DFT results

hybrid DFT (HSE06) gives Co2NiGe2 (R3m) (+0.8% uniaxial strain along [11-20]) a mean atomic volume of 11.7 Å^3/atom.

DFT (r2SCAN) gives Mo3As2P (P-62c) a mean atomic volume of 15.6 Å^3/atom.

HSE06+D3(BJ) predicts that Sn4TiS4Se6 (P3m1) (+1.5% biaxial strain in the (0001) plane) has a mean atomic volume of 23.2 Å^3/atom.

DFT (LDA) predicts that Mg2GeSiP4 (I-4) has a mean atomic volume of 20.9 Å^3/atom.